| Compound | Space group | Case | Functional | Remark | Principal ⁵⁵Mn hyperfine value (smallest in size) [MHz] | Principal ⁵⁵Mn hyperfine value (middle in size) [MHz] | Principal ⁵⁵Mn hyperfine value (largest in size) [MHz] | Core-polarization part of the isotropic ⁵⁵Mn hyperfine coupling [MHz] |
|---|---|---|---|---|---|---|---|---|
| cubic BN | F-43m, No. 216 | manganese atom occupying a boron lattice site, charge +2, spin 1, about Td symmetry, nucleus: Mn with 4 N at 1.73 Å, part of the defect and with the most spin | HSE06 hybrid DFT | transition-metal guests' couplings missed their lab check; the orbital term is left out, and may be large | -45.4 | -45.4 | -45.4 | -272 |
| anatase (TiO2) | - | manganese atom occupying a titanium lattice site, charge -2, spin 5/2, about D2d symmetry, nucleus: Mn with 6 O at 2.05 to 2.19 Å, part of the defect and with the most spin | HSE06 hybrid DFT | transition-metal guests' couplings missed their lab check; the orbital term is left out, and may be large | -158 | -159 | -159 | -233 |